monoclinic Al4Ge3O12 (C2/m, no. 12) was studied in HSE06 with spin-orbit coupling where it matters, at 300 K, where its electron density-of-states effective mass (HSE06) equals 0.37 m₀.